Calculated properties

We ran DFT (r2SCAN) on F_O-doped Zn2SnO4 (P4122) at 6.25% site fraction, 3.1×10²¹ F/cm³ (neutral dopants in a periodic cell, adjacent to 3 Zn and 1 Sn, pure-host r2SCAN lattice, point group 1 at the site, spin-orbit coupling excluded) (remark: not checked against measurements; another form is close in energy, and other methods may prefer it) and found that its band velocity relative to the undoped band's (corrected for the array's band folding, at the Fermi surface) is 0.96, its spectral weight kept by the unfolded band (at the Fermi surface) is 93 %, its share of the band on F (at the Fermi surface) is 3.4 % and its share of the band on the replaced atom before doping (at the Fermi surface) is 3.6 %.
We ran r2SCAN+rVV10//rev-vdW-DF2 on atomic H adsorbed on Rh(111) precovered with 9.9 H per nm² (1.01 nm² cell) (remark: the same calculation in rev-vdW-DF2 missed its lab check on clean surfaces; the slab's lower magnetic state isn't used) and found that its formation energy (against H2(g)) is -0.60 eV and its change in adsorption energy from the clean surface (positive if weaker) is 0.04 eV.
We ran hybrid DFT (HSE06) on Tc on Si's site in alpha-quartz SiO2 in P3221 (net spin 3 μB at charge -2 and 4 μB at charge -3, in a metastable form at charge -2) (remark: an unsure charge correction) and found that its mass-weighted displacement ΔQ between the charge states (-2/-3) is 3.99 amu^½ Å and its largest displacement of an atom between the charge states (-2/-3) is 0.38 Å.
We ran hybrid DFT (HSE06) on Fe on Ga's site next to a vacancy of N in wurtzite GaN in P63mc (net spin 4 μB at charge 0 and 3 μB at charge -1) and found that its transition level above valence band (0/-1) is 2.65 eV and its transition level below conduction band (0/-1) is 0.56 eV.